Calculated properties

crystal  system  theory  remark  result
Mg atom occupying an Mo site in amorphous MoN  mean across local environments, one per site  RPBE on r²SCAN geometries  not checked against measurements; a learned potential made the glass  E_sub (vs. bulk Mg and bulk Mo) -0.10 eV
Ru(0001) surface with a 1/4 ML p(2×2) oxygen adlayer in hcp hollow sites  surface Ru atom (bonded to 9 Ru, and to N and Si of the adsorbate; 1.2 Å below the adsorbate-free surface's top heavy atom) beside reacted SiH2(NEt2)2 (split into C8H20N2Si (on O and Ru) and 2 × H (on Ru)), at a coverage of 0.57/nm²  r²SCAN+rVV10  other products may be lower  minimum bond distance r_min(Ru–Ru) 2.54 Å; longest Ru-Ru bond distance 2.90 Å; interatomic distance of the Ru-N bond (substrate to adsorbate) 2.32 Å; interatomic distance of the Ru-Si bond (substrate to adsorbate) 2.70 Å
isolated Al(ads) at step B (triangular microfacet) of Zn(0001)  -  transition-state theory on RPBE with r²SCAN+rVV10's prefactor  the same calculation in r2SCAN+rVV10 missed its lab check on barriers; the adatom is metastable, as it's lower once it enters or rearranges the surface  interlayer mass-transport rate per path, hopping mechanism, downward, at 25 °C 17000 s⁻¹; interlayer mass-transport rate per path, hopping mechanism, downward, at 100 °C 800000 s⁻¹; interlayer mass-transport rate per path, hopping mechanism, downward, at 250 °C 6.4e+07 s⁻¹; interlayer mass-transport rate per path, hopping mechanism, downward, at 400 °C 7.3e+08 s⁻¹
clean (1̄11) face of ZrO₂ in the monoclinic phase  C atom (bonded to 3 H and N; one of 6 alike) of intact adsorbed SiH(NMe2)3, at a coverage of 0.75/nm²  r²SCAN on r²SCAN+rVV10 geometries  -  atoms-in-molecules (AIM) charge on C in the ground state 0.40 e; Q_Bader of C (final state, incl. core-hole charge) -0.73 e; Bader electrons gained by the adsorbate upon core-hole creation (overestimates the charge transfer) 0.12; initial-state C 1s CLS range over like atoms (max − min) 0.50 eV